Computed values

According to DD-PBE0 on HSE06 geometries, a rhenium substitutional on titanium (Re_Ti) in tetragonal strontium titanate (charge 0, spin 3/2, about C4h symmetry, nucleus: Re with 6 O at 1.99 Å, part of the defect and with the most spin) (remark: transition-metal guests' couplings missed their lab check; some of the distortion may be the host's own; the orbital term is left out, and may be large) has an axial ¹⁸⁷Re hyperfine coupling b (A∥ = a + 2b) of -0.17 MHz.